First-principles data

formula, space group, case, functional, remark, result
aqueous [Sn(C6H5N3)(H2O)3]²⁺, -, "distorted seesaw, singlet, ligand bound by 1 ring N, protonated at ring N; ligand, in any protonation state: benzotriazole", ωB97M-V/SMD//B3LYP-D4 with no outer waters, -, IAO partial charge of Sn 1.24 e; intrinsic atomic orbital charge on the benzotriazole ligand 0.31 e; ⟨q_IAO⟩ of the H₂O ligands 0.15 e; net atomic charge of the most positive H from IAO population analysis 0.444 e
orthorhombic (Pca2_1) Hf0.5Zr0.5O2(001) ferroelectric capacitor with W(110) electrodes at zero bias, -, "8 cation planes thick, ordered alloy, bcc W strained to fit the film, abrupt single-domain model, polarization counted from cubic fluorite, with 1/2 O removed and 1/2 F added for each outermost cation at its top interface, polarized toward the top interface", r2SCAN+rVV10, not checked against measurements, electric field across the film thickness (negative when opposing the polarisation) 0.7 MV/cm
"Al(C2H5)2Cl(a) → Al(C2H5)Cl(a) + C2H5(a), IrAl(110), Al/Ir termination", -, -, harmonic transition-state theory on RPBE//rev-vdW-DF2, -, "log10(k_f/s⁻¹) at 200 °C 11.8; log10(k_f/s⁻¹) at 300 °C 11.9; log10(k_f/s⁻¹) at 400 °C 12.0; log10 of the reverse rate coefficient in s⁻¹ per surface site at 300 °C, for unit coverages of the reacting species 7.2; log10 of the reaction probability per incident gas molecule at 300 °C -1.0"
β-Si3N4, P63/m, "Pb on Si's site, net spin 1 μB at charge -1 and 0 μB at charge -2", r²SCAN, one charge is never the lowest (negative U); it has rearranged away from the named sites; this method missed its lab check, trap level E_t − E_v (1−/2−) 1.67 eV; trap depth E_c − E_t (1−/2−) 3.32 eV
Cu interstitial in a-Sc2O3, -, "charge state 0, averaged over the lowest-energy site in each cell", PBEsol on r2SCAN geometries, not checked against measurements; a learned potential made the glass; charge or spin leaves the guest in some cells, solution energy relative to bulk Cu 2.35 eV; solution energy relative to a free Cu atom -1.72 eV
W(NH2)Cl4···SiCl(NH2)3 product complex formed from WCl5 and Si(NH2)4 in the gas phase, -, doublet; second reactant: a molecular model of an amino group; surface modeled: silicon nitride, ωB97X-D3(BJ), -, "ΔS(298 K, 1 bar) relative to separated reactants -171.2 J/(mol K); bond length d_W–N of the additional bond between the two reacting species 2.27 Å; MBO(W–N) for the additional bond between reactants 1 and 2 0.48; overall charge on the first reactant's atoms by Hirshfeld (stockholder) partitioning -0.32 e; integrated spin density on the atoms of reactant 1 0.99"
ScBr* dissociation to Sc* + Br* at the Al/Sc-terminated Al3Sc(111) surface, -, -, rev-vdW-DF2, this method missed its lab check, forward activation barrier from the adsorbed reactant 1.00 eV
wz-AlN with a cation-site In concentration of 16.7%, -, "(0001) film, -2% biaxial strain, one Al40In8N48 SQS, single-domain", r²SCAN, not checked against measurements, stiffness coefficient C11 397 GPa; stiffness coefficient C12 160 GPa; stiffness coefficient C13 109 GPa; stiffness coefficient C33 409 GPa; stiffness coefficient C44 98 GPa